At the rev-vdW-DF2 level, adsorbed N,N'-dimethylacetamidinate on Al-terminated NiAl(100) (1.49 nm² cell, Me-amd: N,N'-dimethylacetamidinate) shows a WF at 0.7 per nm² of 3.42 eV, a mean net charge per adsorbate from Bader analysis, coverage 0.7 per nm² of -0.99 e, a WF at 1.3 per nm² of 2.81 eV, a mean net charge per adsorbate from Bader analysis, coverage 1.3 per nm² of -1.01 e, a WF at 2.0 per nm² of 2.40 eV and a mean net charge per adsorbate from Bader analysis, coverage 2.0 per nm² of -1.02 e. According to HSE, Al₂SiO₅/GaN(0001) interface with a nearby nitrogen vacancy (1.5-Å depth in GaN relative to interface 1, (0001) (Ga-polar) GaN face adjoining Al₂SiO₅, bonded to 4 Ga atoms) (remark: one site in one model; a charge may be bound only by the small cell; this method missed its lab check) has a Fermi-contact term A_iso for Ga-69, atom of highest spin density, q = -2 of 1932.7 MHz. According to r²SCAN on PBEsol geometries, titanium atoms randomly occupying aluminum lattice sites in CuAl₂ (copper dialuminide) in I4/mcm (4% of Al sites, equivalent to 2.9 per 100 total lattice sites) has an approximate relative contribution of copper to the PDOS at EF of 45 %, an approximate relative contribution of aluminum to the PDOS at EF of 34 % and an approximate relative contribution of titanium to the PDOS at EF of 22 %. According to r²SCAN+rVV10, Re/h-BN free-standing monolayer with a pentagon-heptagon grain boundary, tilt angle 21.8°, homoelemental N-N bonds (one Re atom) (remark: this method missed its lab check; the saddle is unconfirmed) has a saddle-point energy for permeation relative to the free atom of 0.83 eV, an energy relative to bulk Re at the transition state for passing through of 8.78 eV and a transition-state energy for passing through the sheet, relative to an adatom on the pristine sheet of 1.05 eV. According to G0W0@r²SCAN + r²SCAN relaxation energies, a silver atom occupying a zirconium lattice site (Ag(Zr)) in ordered PbZr₀.₅Ti₀.₅O₃ in R3m (remark: less sure for a partly filled d or f shell; the host's gap is unsure; a doubtful quasiparticle; not converged with the cell's size; not checked against measurements) has a transition level ε(0/+3) measured from the VBM of 0.66 eV. At the r²SCAN ΔSCF on r²SCAN+rVV10 geometries level, a Cl atom (in Cl3In; bonded to In, and to Si of the surface) of reacted InCl3 (inserted into a surface Ge-Si bond) on H/Si₀.₅Ge₀.₅(100)-(2×1) with two H per dimer, one on each atom (surface coverage 0.82 nm⁻²) (remark: its lab check passed, but had no case like this; one random arrangement of the alloy; other products may be lower) shows a Cl 2p3/2 binding energy (referenced to the vacuum level of the adsorbate-free surface, calibrated to one measured line) of 204.37 eV. At the r²SCAN+rVV10 level, Ta_2 on Mo(110)-(2×1)-O (0.5 ML, threefold hollow sites) (putative ground state, reactive adsorption included) (remark: it reacts with the surface, and a lower structure may well be missing) shows a d_min(Ta-Ta) in the cluster of 3.03 Å, a minimum distance to surface O atoms of 1.89 Å, a net Bader charge of the cluster of 3.11 e, a sum of the Hirshfeld spin moments of the cluster atoms of 0.0 μB and an adhesion energy of the cluster to the support, without cluster relaxation energy (positive = attractive) of 14.28 eV. According to DD-r²SCAN, an oxygen monovacancy adjacent to a gallium atom occupying a hafnium lattice site (V(O)–Ga(Hf)) in ordered Hf₀.₅Zr₀.₅O₂ in Pc (O site, CN = 2 Hf + 1 Zr, ⟨d⟩ = 2.11 Å, M = 0 μB (q = +1) and 1 μB (q = 0), metastable geometry for q = +1) (remark: one charge is never the lowest (negative U); such values missed their lab check) has an energy released on relaxing charge state +1 from the equilibrium geometry of charge state 0 to its own of 1.52 eV, a S (q = +1, from the q = 0 geometry) of 47, an energy of the effective phonon mode at charge +1, 1D configuration coordinate for the +1/0 transition of 28 meV, an energy released on relaxing charge state 0 from the equilibrium geometry of charge state +1 to its own of 1.20 eV, a S (q = 0, from the q = +1 geometry) of 40 and an energy of the effective phonon mode at charge 0, 1D configuration coordinate for the +1/0 transition of 25 meV. At the r²SCAN level, Sc,Cl-codoped polar orthorhombic Hf₀.₅Zr₀.₅O₂ (Pca2₁) with Sc on 6.25% of cation sites and Cl on 3.12% of anion sites (mechanically free, single SQS configuration Hf₁₅Zr₁₅Sc₂O₆₂Cl₂, uniform polarization flip, spacer layers turn polar and polar layers turn into spacers) (remark: the same calculation in r2SCAN+rVV10 missed its lab check; real films switch at far lower fields) shows a homogeneous-switching coercive field from the path's steepest slope, forward of 11.2 MV/cm and a backward intrinsic coercive field (maximum-slope estimate from the switching path) of 8.6 MV/cm. At the r²SCAN ΔSCF on r²SCAN+rVV10 geometries level, an F atom (bonded to Xe, and to Hf of the surface) of intact adsorbed XeF2 on bare monoclinic-phase HfO₂ (001) substrate (surface coverage 0.95 nm⁻²) (remark: its lab check passed, but had no case like this; the surface is metastable, as it has a lower form; at best metastable, as a reacted form is lower; less sure, as electrons probably drifted into a level that the hole pulls down) shows a F 1s binding energy (referenced to the vacuum level of the adsorbate-free surface, calibrated to one measured line) of 691.10 eV. According to DD-PBE0 on HSE06 geometries, a vanadium atom occupying a silicon lattice site adjacent to silicon on the carbon site in 4H-silicon carbide (4H polytype, charge 0, spin 1/2, on the quasi-cubic site of C and the quasi-cubic site of Si, about C1 symmetry, nucleus: Si with 4 C at 1.86 to 1.94 Å, 2.68 Å from the atom with the most spin) (remark: the isotropic part lacks core polarization) has a ²⁹Si isotropic hyperfine coupling constant of -26.5 MHz and a ²⁹Si dipolar hyperfine coupling T (A∥ = a_iso + 2T) of -0.94 MHz. At the rev-vdW-DF2 level, an ordered monolayer of the thiol C6H6S (R-SH → RS* + H*, R = phenyl, H* on a surface anion) on clean rutile GeO₂ (110) surface (remark: not checked against measurements; sensitive to the slab's thickness; a small difference, which magnifies errors) shows a differential reaction energy per molecule from 2.80 to 3.74 molecules/nm² (negative = favorable) of -0.1 eV. According to r²SCAN, an ordered alloy with Sc substituting for 1 of 8 Ga atoms in GaN (gallium nitride) in P6₃mc (wurtzite-type, uncharged Ga₇ScN₈ cell in space group P3m1, [0001] tensile loading with all other stresses relaxed to zero) has a strain perpendicular to both the pulling direction and [21̄1̄0] at 1% axial extension of -0.2 %, a strain perpendicular to both the pulling direction and [21̄1̄0] at 2.5% axial extension of -0.5 %, a strain perpendicular to both the pulling direction and [21̄1̄0] at 5% axial extension of -1.0 %, a strain perpendicular to both the pulling direction and [21̄1̄0] at 7.5% axial extension of -1.4 %, a strain perpendicular to both the pulling direction and [21̄1̄0] at 10% axial extension of -1.7 % and a strain perpendicular to both the pulling direction and [21̄1̄0] at 12.5% axial extension of -1.9 %. According to r²SCAN, an O vacancy near the interface of HfO2/SiO2 on Si(110) (0.8 Å into the amorphous SiO2 from interface 1, the upper (110) face of Si against SiO2, at a site bonded to 2 Si) (remark: one site in one model; shallow levels aren't counted) has a most stable charge state over the full Si bandgap of 0.00 e. At the rev-vdW-DF2 level, Ru(CH₂CHCHCH₂) adsorbed on Ru(101̄5) already carrying 8.9 O adatoms per square nanometre (surface cell area 1.35 nm²) (remark: this method missed its lab check on clean surfaces; the layer rearranges into a higher form than its reference, and a lower one may exist; the search may have missed a lower arrangement of the layer) shows a formation energy relative to Ru(s), CH₄(g) and H₂(g) of 3.56 eV. According to r²SCAN, interstitial H in amorphous In-Ga-Sn-Zn oxide (In:Ga:Sn:Zn = 2:1:1:2) (remark: a learned potential made the glass; not checked against measurements; the RPA puts such levels lower in energy; some of its traps are shallow in r2SCAN, and may ionise in a larger cell) has a standard deviation among sites of the thermodynamic charge transition level (+1/-1) of 0.20 eV and a std. dev. of ε(+1/-1) across sites, each charge state taken after any hop to lower energy of 0.22 eV. According to ωB97M-V//ωB97X-D3(BJ), gaseous Mo(CO)5(SMe2) (name: pentacarbonyl(dimethyl sulfide)molybdenum) has a C 2p contribution to the orbital occupied by the extra electron in the fragmented anion of 45 %, a Mo 4d contribution to the orbital occupied by the extra electron in the fragmented anion of 21 %, an O 2p contribution to the orbital occupied by the extra electron in the fragmented anion of 18 %, a fraction of the fragmented anion's excess-electron orbital lying outside the occupied free-atom shells of 8 % and a √⟨r²⟩ for the orbital holding the added electron in the fragmented anion of 2.2 Å. At the r²SCAN+rVV10 level, cation-codoped polar orthorhombic ZrO₂ containing Zn (3.12% of cation sites) and W (3.12% of cation sites) (zero external stress, single Zr₃₀ZnWO₆₄ SQS cell, lowest-lying free (unconstrained) switching path found, 32-f.u. cell) (remark: not checked against measurements) shows an activation barrier for ferroelectric switching of 18.5 meV per formula unit. According to r²SCAN molecular dynamics, the recoil ejection of V from the surface of pristine (100) facet of VN (V atom 0.33 Å below the topmost atom, with 5 V-N bonds to the surface, recoil along the outward surface normal, 0.67 nm² cell, 0 K) (remark: not checked against measurements; r2SCAN probably overstates the slab's magnetism; the free atom's calculated spin isn't the real one's) has a recoil ejection threshold of 8.06 eV and an Eth(recoil)/E_removal(frozen atoms) of 1.00. At the r²SCAN level, a Ga atom (bonded to 4 O; 2.50 Å from the defect) at interstitial H (charge -1; as H on metal; nearest metals Ga at 1.8 Å, In at 2.1 Å, Ga at 2.5 Å, Zn at 2.6 Å and Ga at 2.6 Å) in amorphous In-Ga-Zn oxide (In:Ga:Zn = 1:3:2) (remark: not checked against measurements; a learned potential made the glass; usually not the lowest form at this charge; without the cell's charged background, about 0.2 eV higher per unit of positive charge; with the core hole its sign may differ) shows an initial-state ΔBE(Ga 1s) vs. the Ga mean in the defect-free film of 0.07 eV and an initial-state Ga 1s core-level binding energy shift relative to the same atom in the defect-free structure of -0.13 eV. At the DD-PBE0 on HSE06 geometries level, a zirconium monovacancy (V(Zr)) in ZrSiO₄ (zirconium silicate) in I4₁/amd (charge -1, spin 1/2, about C1 symmetry, nucleus: Si with 4 O at 1.58 to 1.66 Å, 3.25 Å from the atom with the most spin) (remark: this charge is never the stable one; the state is in doubt; the isotropic part lacks core polarization) shows a ²⁹Si isotropic hyperfine coupling constant of 0.62 MHz and a ²⁹Si dipolar hyperfine coupling T (A∥ = a_iso + 2T) of -0.36 MHz. According to harmonic transition-state theory on RPBE//rev-vdW-DF2, the reaction Rh(acac)(cod)* → Rh(CH3C(O)CHC(CH2)O)(cod)* + H* on Rh(211) precovered with 11.2 H per nm² (1.78 nm² cell, acac: acetylacetonate, cod: 1,5-cyclooctadiene) (remark: any barrier to entering the layer is left out; may be too fast, as any rise to the separated fragments isn't counted) has a log10 of the reactive sticking probability at 300 °C, assuming no blocking by the layer of -20.6. According to harmonic transition-state theory on RPBE//rev-vdW-DF2, the reaction OCCH2CC(O)O* → CH2CC(O)O* + CO* on Ir(100) has a log10(k1/s⁻¹), forward step, T = 200 °C of 6.4, a log10(k1/s⁻¹), forward step, T = 300 °C of 7.7, a log10(k1/s⁻¹), forward step, T = 400 °C of 8.6 and a log10 of the backward rate constant in site⁻¹ s⁻¹ at 300 °C and unit coverages of -1.6. According to r²SCAN, an O atom (bonded to 1 In, 1 Ga and 2 Zn; 3.54 Å from the defect) at interstitial H (charge -1; as a hydroxyl; nearest metals Ga at 2.5 Å, Zn at 2.5 Å, In at 3.0 Å, In at 3.0 Å and Ga at 3.0 Å) in a-InGaZnO (In:Ga:Zn = 1:3:6) (remark: not checked against measurements; a learned potential made the glass; it may ionize in a larger cell; metals trap two of the electrons, and in HSE06 such forms are almost never as stable as charge +1; without the cell's charged background, about 0.2 eV higher per unit of positive charge; with the core hole its sign may differ) has an initial-state ΔBE(O 1s) vs. the O mean in the defect-free film of 0.17 eV and an initial-state O 1s core-level binding energy shift relative to the same atom in the defect-free structure of 0.02 eV. At the HISS level, La on Hf's site in HfSiO4 in I41/amd (net spin 2 μB at charge +1 and 1 μB at charge 0) (remark: such values missed their lab check) shows an energy released on relaxing charge state +1 from the equilibrium geometry of charge state 0 to its own of 1.04 eV, a S (q = +1, from the q = 0 geometry) of 29, an energy of the effective phonon mode at charge +1, 1D configuration coordinate for the +1/0 transition of 28 meV, an energy released on relaxing charge state 0 from the equilibrium geometry of charge state +1 to its own of 1.83 eV, a S (q = 0, from the q = +1 geometry) of 52 and an energy of the effective phonon mode at charge 0, 1D configuration coordinate for the +1/0 transition of 31 meV. At the LC-ωPBE-D3(BJ)/SMD//B3LYP-D4 level, In–O bond cleavage in In(OH)₂(H₂O)-OIn(OH)₂(H₂O) (a cluster model of In₂O₃) by aqueous NH₂OH attacking through its O atom (3 additional explicit H₂O, etchant at 1 mol L⁻¹, path starting with binding of the new group at the metal center) (remark: this method missed its lab check; in ωB97M-V/SMD it lies below a neighboring minimum, so is no barrier from that side; includes the metal's uptake of water; the metal may hold too few waters; forms with a further bridge, which can be much lower, were left out) shows a G_rel of the 3rd TS (In-O bond-breaking step, T = 25 °C, zero at isolated reactants) of -25.4 kJ/mol. At the r²SCAN with a full core hole level, an O atom (neighbours In at 2.11 Å (which has 5 O), In at 2.12 Å (5 O), In at 2.23 Å (6 O), In at 2.27 Å (6 O); 3.8 Å from the defect) at an O vacancy (charge +2; the missing O was bonded to 3 In; nearest metals In at 1.9 Å, In at 2.1 Å, In at 3.0 Å, In at 3.6 Å and In at 3.7 Å) in amorphous ternary oxide containing indium and zinc in a mole ratio of 5 to 1 (remark: such values missed their lab check; a learned potential made the glass; includes a lasting rearrangement of the glass) shows an O K-edge XAS onset shift vs. the same atom in the defect-free structure of -0.27 eV and an O K-edge NEXAFS centroid shift referenced to the same atom without the defect of 0.56 eV. According to G0W0@ωB97X-D3(BJ)//ωB97X-D3(BJ), gaseous Si(SiCl3) (name: (trichlorosilyl)silicon) (remark: not checked against measurements) has an IE of occupied level 7, numbered from the top with degenerate levels merged of 12.7 eV, an IE of occupied level 8, numbered from the top with degenerate levels merged of 13.0 eV, an IE of occupied level 9, numbered from the top with degenerate levels merged of 13.2 eV, an IE of occupied level 10, numbered from the top with degenerate levels merged of 14.6 eV, an IE of occupied level 11, numbered from the top with degenerate levels merged of 15.8 eV and an IE of occupied level 12, numbered from the top with degenerate levels merged of 16.1 eV. According to PBE0-D3(BJ)/SMD//B3LYP-D4, the aqueous reaction B(NH2)2(NHB(OH)(NH2)) + H3PO4 → B(NH2)3 + P(O)(OH)2(OB(OH)(NH2)) (undissociated molecules at 1 mol/L in pure water, no explicit solvent) (remark: checked against only a few measurements) has a ΔG_rxn at 25 °C of -27.8 kJ/mol. According to r²SCAN, substitutional Ru on an Si site at the coincidence interface between tetragonal MoSi₂(110) and Si-terminated cubic 3C-SiC(111) (substituting at the Si site of greatest compression, areal density one solute per 0.71 nm², 4:9 cell matching, rotation angle 0.1°, SiC in-plane strains of -2% and -2.3%) (remark: not checked against measurements; an idealized interface, with no sites tried inside the SiC; may not be fully relaxed) has an energy change on moving the solute from a substitutional site in bulk MoSi₂ to the segregation site of -0.48 eV. According to r²SCAN+rVV10, P-3m1 HfS₂ doped with 3.1×10^20 cm^-3 Re on Hf sites (2.08% substitution) (undoped r2SCAN+rVV10 cell shape and volume, layered bulk with periodically placed neutral dopants) (remark: not checked against measurements) has a mean stress-free linear lattice strain of -0.100 %, a stress-free strain along c of -0.013 %, a lattice strain ε⊥c for an unconstrained cell of -0.143 %, a linear lattice strain per unit dopant concentration of -3.21 Å3 and a calculated strain-only band gap change ΔEg on doping of -0.010 eV. At the transition-state theory on HSE06-D3(BJ)//r²SCAN+rVV10 level, the etch step (*N)2SiF2 + HF(g) → (*N)SiF3 + *NH (HF breaking the Si-N back bond; once the site has reacted with 1 HF; the site also has a dative bond to *NH2) on β-Si₃N₄(0001) surface with 6.0 NH₂ and 6.0 NH groups per nm² (1.50 nm² surface cell) (remark: r2SCAN+rVV10 missed its lab check on barriers; a higher saddle may lie on the way) shows a log10(rate/s⁻¹) per free site, from the gas at 1 Torr and 250 °C of -1.9, a log10(rate/s⁻¹) per free site, from the gas at 1 Torr and 600 °C of -0.1, a log10 of the unimolecular rate constant in s⁻¹ at 25 °C, adsorbed state to transition state of -8.6, a log10 of the unimolecular rate constant in s⁻¹ at 250 °C, adsorbed state to transition state of 0.5 and a log10 of the unimolecular rate constant in s⁻¹ at 600 °C, adsorbed state to transition state of 5.3.